{"formula": "tetragonal zirconium dioxide", "case": "Ca on the Zr site (CaZr)", "xc": "HSE06", "minimum Ca–O interatomic distance in charge state 0 [Å]": 2.23, "Ca off-site displacement, q = 0 [Å]": 0.04, "minimum Ca–O interatomic distance in charge state -2 [Å]": 2.27, "Ca off-site displacement, q = -2 [Å]": 0.00}
{"formula": "cubic dysprosia", "case": "Ca on the Dy site (CaDy), site 8a, first coordination shell 6 × O, average site–O distance 2.28 Å", "xc": "HSE06", "minimum Ca–O interatomic distance in charge state -1 [Å]": 2.34, "Ca off-site displacement, q = -1 [Å]": 0.00}
{"formula": "Aurivillius-phase SrBi2Ta2O9", "sg": "Cmc21", "case": "Ca on Sr's site", "xc": "DD-RSH-CAM", "remark": "this charge state isn't settled", "minimum Ca–O interatomic distance in charge state +2 [Å]": 2.32, "Ca off-site displacement, q = +2 [Å]": 0.28, "minimum Ca–O interatomic distance in charge state 0 [Å]": 2.45, "Ca off-site displacement, q = 0 [Å]": 0.11}
{"formula": "rutile SnO2", "sg": "P42/mnm", "case": "Ca on Sn's site", "xc": "HSE06", "minimum Ca–O interatomic distance in charge state +1 [Å]": 2.09, "Ca off-site displacement, q = +1 [Å]": 0.34, "minimum Ca–O interatomic distance in charge state 0 [Å]": 2.19, "Ca off-site displacement, q = 0 [Å]": 0.00, "minimum Ca–O interatomic distance in charge state -1 [Å]": 2.18, "Ca off-site displacement, q = -1 [Å]": 0.10}
{"formula": "WO3", "sg": "P21/c", "case": "Ca on W's site", "xc": "HSE06", "remark": "this charge state isn't settled", "minimum Ca–O interatomic distance in charge state -2 [Å]": 2.15, "Ca off-site displacement, q = -2 [Å]": 0.20, "minimum Ca–O interatomic distance in charge state -4 [Å]": 2.16, "Ca off-site displacement, q = -4 [Å]": 0.10}
{"formula": "ZnInGaO4", "sg": "R3m", "case": "Ca on Zn's site", "xc": "DD-RSH-CAM", "remark": "this charge state isn't settled", "minimum Ca–O interatomic distance in charge state +2 [Å]": 2.11, "Ca off-site displacement, q = +2 [Å]": 0.56, "minimum Ca–O interatomic distance in charge state 0 [Å]": 2.16, "Ca off-site displacement, q = 0 [Å]": 0.01}
{"formula": "PZO (PbZrO3)", "sg": "Pbam", "case": "Ca on the Pb site (CaPb), at the 4h position with 8 O nearest neighbours, average bond length 2.73 Å", "xc": "DD-RSH-CAM", "remark": "this charge state isn't settled", "minimum Ca–O interatomic distance in charge state +2 [Å]": 2.41, "Ca off-site displacement, q = +2 [Å]": 0.18, "minimum Ca–O interatomic distance in charge state 0 [Å]": 2.39, "Ca off-site displacement, q = 0 [Å]": 0.10, "minimum Ca–O interatomic distance in charge state -2 [Å]": 2.29, "Ca off-site displacement, q = -2 [Å]": 0.24}
{"formula": "anatase titania", "case": "Ca on the Ti site (CaTi)", "xc": "r2SCAN", "minimum Ca–O interatomic distance in charge state +2 [Å]": 2.11, "Ca off-site displacement, q = +2 [Å]": 0.10}